Simulation summary

CuLaP [P6_3/mmc, no. 194]; SevenNet-0 (machine-learned potential); second-order elastic constant C44 20.70 GPa; Poisson's ratio (Hill) 0.371; longitudinal sound velocity vl (polycrystalline) 4.226 km/s; speed of sound (shear waves, polycrystal) 1.912 km/s; elastic-constant Debye temperature TD 235.2 K
ZrTi2AlB [P4/mmm]; PET-MAD-S 1.6 (machine-learned potential); second-order elastic constant C44 60.36 GPa; Poisson's ratio (Hill) 0.218; longitudinal sound velocity vl (polycrystalline) 7.300 km/s; speed of sound (shear waves, polycrystal) 4.384 km/s; elastic-constant Debye temperature TD 563.8 K
AgTi6Ge [P-6m2, no. 187]; PET-OMat-S (machine-learned potential); second-order elastic constant C44 47.06 GPa; Poisson's ratio (Hill) 0.330; longitudinal sound velocity vl (polycrystalline) 5.505 km/s; speed of sound (shear waves, polycrystal) 2.771 km/s; elastic-constant Debye temperature TD 362.3 K
TaS2H [R3m, no. 160]; MACE-MPA-0+D3(BJ) (machine-learned potential); second-order elastic constant C44 8.03 GPa; Poisson's ratio (Hill) 0.248
InNi3Ag2 [R-3m, no. 166]; PET-OMat-S (machine-learned potential); second-order elastic constant C44 38.16 GPa; Poisson's ratio (Hill) 0.351; longitudinal sound velocity vl (polycrystalline) 4.230 km/s; speed of sound (shear waves, polycrystal) 2.027 km/s; elastic-constant Debye temperature TD 275.1 K
TiCdLiNaO4 [I-4, no. 82]; SevenNet-l3i5+D3(BJ) (machine-learned potential); second-order elastic constant C44 37.97 GPa; frequency of the highest optical mode at Γ in the computed cell 717.9 cm-1; Poisson's ratio (Hill) 0.353; longitudinal sound velocity vl (polycrystalline) 5.010 km/s; speed of sound (shear waves, polycrystal) 2.390 km/s; elastic-constant Debye temperature TD 336.5 K
IrCa2H5 [I4mm, no. 107]; MACE-MPA-0 (machine-learned potential); second-order elastic constant C44 38.34 GPa; Poisson's ratio (Hill) 0.223; longitudinal sound velocity vl (polycrystalline) 4.661 km/s; speed of sound (shear waves, polycrystal) 2.783 km/s; elastic-constant Debye temperature TD 403.1 K
AlPdPtMg [F-43m, no. 216]; HSEsol; second-order elastic constant C44 82.21 GPa; Poisson's ratio (Hill) 0.401
GaIn3Sb4 [P-4m2, no. 115]; LDA; second-order elastic constant C44 31.31 GPa; Poisson's ratio (Hill) 0.285; Vickers hardness (empirical model) 3.663 GPa; longitudinal sound velocity vl (polycrystalline) 3.727 km/s; speed of sound (shear waves, polycrystal) 2.044 km/s; elastic-constant Debye temperature TD 213.2 K
CsRbGeBr4 [I4mm]; MACE-MPA-0+D3(BJ) (machine-learned potential); second-order elastic constant C44 3.53 GPa; Poisson's ratio (Hill) 0.305; longitudinal sound velocity vl (polycrystalline) 2.619 km/s; speed of sound (shear waves, polycrystal) 1.386 km/s; elastic-constant Debye temperature TD 137.0 K
Cu2LuBaGe2 [P-3m1, no. 164]; PET-OMat-S (machine-learned potential); second-order elastic constant C44 30.04 GPa; Poisson's ratio (Hill) 0.249; longitudinal sound velocity vl (polycrystalline) 3.937 km/s; speed of sound (shear waves, polycrystal) 2.277 km/s; elastic-constant Debye temperature TD 269.1 K
PbMn3 [P6_3/mmc, no. 194]; MACE-MPA-0 (machine-learned potential); second-order elastic constant C44 41.71 GPa; Poisson's ratio (Hill) -0.251; longitudinal sound velocity vl (polycrystalline) 2.634 km/s; speed of sound (shear waves, polycrystal) 2.041 km/s; elastic-constant Debye temperature TD 262.4 K
Ir2BaSb2 [I4/mmm, no. 139]; PET-OMat-S (machine-learned potential); second-order elastic constant C44 22.89 GPa; Poisson's ratio (Hill) 0.331; longitudinal sound velocity vl (polycrystalline) 2.997 km/s; speed of sound (shear waves, polycrystal) 1.508 km/s; elastic-constant Debye temperature TD 170.6 K
Ni4Cr [I4/m, no. 87]; MACE-MPA-0 (machine-learned potential); second-order elastic constant C44 138.9 GPa; Poisson's ratio (Hill) 0.290; longitudinal sound velocity vl (polycrystalline) 6.269 km/s; speed of sound (shear waves, polycrystal) 3.410 km/s; elastic-constant Debye temperature TD 508.0 K
Nb2WV2 [R-3m, no. 166]; SevenNet-l3i5 (machine-learned potential); second-order elastic constant C44 40.01 GPa; Poisson's ratio (Hill) 0.420; longitudinal sound velocity vl (polycrystalline) 5.019 km/s; speed of sound (shear waves, polycrystal) 1.868 km/s; elastic-constant Debye temperature TD 251.6 K
Tl2LaRbBr6 [R3, no. 146]; MACE-MPA-0 (machine-learned potential); second-order elastic constant C44 3.75 GPa; Poisson's ratio (Hill) 0.376; longitudinal sound velocity vl (polycrystalline) 1.825 km/s; speed of sound (shear waves, polycrystal) 0.813 km/s; elastic-constant Debye temperature TD 76.95 K
NbCo3Si4 [R3]; PET-OMat-S (machine-learned potential); second-order elastic constant C44 57.37 GPa; Poisson's ratio (Hill) 0.337; longitudinal sound velocity vl (polycrystalline) 6.222 km/s; speed of sound (shear waves, polycrystal) 3.082 km/s; elastic-constant Debye temperature TD 442.5 K
BeHg2SSe2 [P3m1, no. 156]; PET-MAD-S 1.6 (machine-learned potential); second-order elastic constant C44 16.66 GPa; Poisson's ratio (Hill) 0.387; longitudinal sound velocity vl (polycrystalline) 3.226 km/s; speed of sound (shear waves, polycrystal) 1.385 km/s; elastic-constant Debye temperature TD 161.4 K
TaZrYO6 [P4_2nm, no. 102]; SevenNet-l3i5 (machine-learned potential); second-order elastic constant C44 68.24 GPa; Poisson's ratio (Hill) 0.317; longitudinal sound velocity vl (polycrystalline) 6.814 km/s; speed of sound (shear waves, polycrystal) 3.530 km/s; elastic-constant Debye temperature TD 494.8 K
AlTa2C [R-3m, no. 166]; PET-MAD-S 1.6 (machine-learned potential); second-order elastic constant C44 104.0 GPa; Poisson's ratio (Hill) 0.234; longitudinal sound velocity vl (polycrystalline) 5.030 km/s; speed of sound (shear waves, polycrystal) 2.963 km/s; elastic-constant Debye temperature TD 402.5 K [experiment: AlTa2C (211 MAX phase, P63/mmc): Poisson's ratio 0.2, longitudinal speed of sound 5350 m/s, transverse speed of sound 3250 m/s, or 3.25 km/s, Debye temperature 326 K (calorimetric)]
Fe2Ba3S6 [I4/mmm, no. 139]; PET-OMat-S (machine-learned potential) (remark: not the ground state); second-order elastic constant C44 14.83 GPa; Poisson's ratio (Hill) 0.294; longitudinal sound velocity vl (polycrystalline) 4.042 km/s; speed of sound (shear waves, polycrystal) 2.184 km/s; elastic-constant Debye temperature TD 246.7 K
B5N4As [I-4, no. 82]; PET-OMAD-S (machine-learned potential); second-order elastic constant C44 316.4 GPa; Poisson's ratio (Hill) 0.152; Vickers hardness (empirical model) 39.94 GPa; longitudinal sound velocity vl (polycrystalline) 12.32 km/s; speed of sound (shear waves, polycrystal) 7.891 km/s; elastic-constant Debye temperature TD 1335 K
TiSi2C3 [P3m1, no. 156]; PET-OMAD-S (machine-learned potential); second-order elastic constant C44 43.75 GPa; Poisson's ratio (Hill) 0.302
SrIrNiP2 [I-4m2]; MACE-MPA-0 (machine-learned potential); second-order elastic constant C44 17.09 GPa; Poisson's ratio (Hill) 0.341; longitudinal sound velocity vl (polycrystalline) 3.792 km/s; speed of sound (shear waves, polycrystal) 1.865 km/s; elastic-constant Debye temperature TD 236.8 K